Calculated properties

[PBEsol] rhombohedral ordered ScAs0.5Sb0.5 (space group R-3m): density of states within about 0.4 eV of the Fermi level = 0.228 states/eV per atom
[HISS] tetragonal Pt4Fe2WMo (space group P4/mmm), (2,2) superlattice: density of states within about 0.4 eV of the Fermi level = 0.319 states/eV per atom, spin polarisation near the Fermi level = -6.56 %, largest spin moment on one atom = 3.427 μB
[r2SCAN] orthorhombic MoV2Ti (space group Immm): density of states within about 0.4 eV of the Fermi level = 1.284 states/eV per atom
[r2SCAN+rVV10] tetragonal Pd2B (space group I4/mcm): density of states within about 0.4 eV of the Fermi level = 0.363 states/eV per atom